Nb-Ni-Al compound NbNi$_{2}$Al (P4/mmm), (110) face, 17.6 Å thick layer by MVS => work function 4.4 eV
Hf-Zr-Ru compound Hf$_{5}$ZrRu$_{6}$ (Cmmm), (010) face, 6.8 Å thick layer by r2SCAN (remark: doubtful) => density of states within about 0.2 eV of the Fermi level 0.655 states/eV per atom
Co-Ni-Cu compound CoNiCu$_{2}$ (P3m1) by r2SCAN => lattice constant a 2.486 Å, lattice constant c 8.277 Å
Au-Ag-In compound AuAg$_{2}$In (I-4m2), (100) face, 8.3 Å thick layer by HSE06 (remark: doubtful) => density of states within about 0.2 eV of the Fermi level 0.271 states/eV per atom
V5MnRu6 (Cmmm) by PBEsol+DMFT (remark: not the ground state) => largest lasting moment of a d shell in the paramagnet 3.541 μB, largest instantaneous moment of a d shell 3.712 μB
hafnium molybdenum nitride (HfMoN$_{2}$) (Pnma) by HSE12s => theoretical band gap 0.0 eV
Cu$_{3}$InP$_{2}$O$_{8}$ (C2/m) by HSE06 => theoretical band gap 2.4 eV
Hf-Co-Pt compound Hf$_{5}$Co$_{2}$Pt (Fmmm), palladium at the platinum position, substitution level 1/4 by r2SCAN => density of states within about 0.4 eV of the Fermi level 0.976 states/eV per atom
Si$_{2}$GeO$_{6}$ (C2) by r2SCAN => mean distance from Si to its 4 nearest neighbours 1.619 Å, mean distance from Ge to its 4 nearest neighbours 1.737 Å
zirconium niobium nitride (ZrNb$_{2}$N) (P4/nmm), (100) face, 8.2 Å thick layer by MS0 (remark: doubtful: it includes the strain energy of another functional's geometry) => surface energy 2.4 J/m²
scandium chromium fluoride (Sc$_{2}$CrF$_{8}$) (C2/m), (110) face, 5.1 Å thick layer by HISS => ionization energy 8.4 eV
Co-Ni-Pt-Cu compound Co$_{2}$NiPtCu$_{6}$ (Pm) by r2SCAN+rVV10 (remark: doubtful: it includes the strain energy of another functional's geometry) => formation energy 0.0 eV per atom
lanthanum hafnium antimonide (La$_{3}$HfSb$_{5}$) (P6$_{3}$/mcm), zirconium at the lanthanum position, substitution level 1/12 by r2SCAN => substitution energy 2.3 eV
Co-Ag-Cu compound CoAg$_{2}$Cu$_{3}$ (P-3m1) by HSE06 (remark: doubtful: the cells may be in different spin or electronic states, so their differences needn't come from the stated change) => density of states within about 0.2 eV of the Fermi level 0.259 states/eV per atom, spin polarisation near the Fermi level -13.62 %, largest spin moment on one atom 1.919 μB
Rb$_{2}$TaF$_{2}$Br$_{4}$ (C2/m), chlorine at the bromine position (site 2 of 2), substitution level 1/16 by HSE06 => substitution energy -0.4 eV
Mg$_{3}$Cd$_{3}$STe$_{5}$ (P3m1), indium at the cadmium position (next to 3 S and 1 Te), substitution level 1/12 by r2SCAN (remark: doubtful: the moment doesn't fit the electron count, so bands are partly filled on this k-mesh) => net spin moment of the cell 0.556 μB, largest spin moment on one atom 0.136 μB